Compound, Case, Functional, Remark, Result
gas-phase dissociative electron attachment e⁻ + Rh(acac)(chd) → Rh(chd)⁻ + acac, "acac: acetylacetonato, chd: 1,3-cyclohexadiene", r2SCAN-D4//ωB97X-D3(BJ), not checked against measurements, thermodynamic threshold (T = 0 K) 4.08 eV
surface-bound Al(CH₃)₂ClI on aluminum-terminated θ-CuAl₂(001), -, rev-vdW-DF2, this method missed its lab check, "energy of formation from Al(s), CH₄(g), HCl(g), HI(g) and H₂(g) -2.77 eV"
"dissociative attachment of a free electron to GaOBr (gas phase, products GaO⁻ and Br)", -, CCSD(T)//ωB97X-D3(BJ), not checked against measurements, thermodynamic threshold (T = 0 K) 0.55 eV
InGaZnO₄ (amorphous), "Zn atom (bonded to 4 O; 2.61 Å from the defect) at interstitial H (charge -1; as H on metal; nearest metals Zn at 1.7 Å, Zn at 1.7 Å, Zn at 2.6 Å, Zn at 2.8 Å and Zn at 3.3 Å)", DFT-r2SCAN, "such values missed their lab check; a learned potential made the glass; usually not the lowest form at this charge; includes a lasting rearrangement of the glass; the sign means little, as η is near 1", ⁶⁷Zn quadrupolar coupling constant C_Q -10.4 MHz; ηQ 0.92